Q: What does r2SCAN meta-GGA give for ZrPtAg$_{2}$O$_{5}$ [Pnma, orthorhombic]?
A: The theoretical density is 8.09 g/cm3, the formation energy ΔE$_{cp}$ relative to the most competing phases is 67 meV atom⁻¹ and the cohesive energy per atom is 4.92 eV per atom.

Q: What does r2SCAN meta-GGA give for Y4O5 [Pbca]?
A: The theoretical density is 4.77 g/cm3, the formation energy ΔE$_{cp}$ relative to the most competing phases is 56 meV atom⁻¹ and the cohesive energy per atom is 6.94 eV per atom.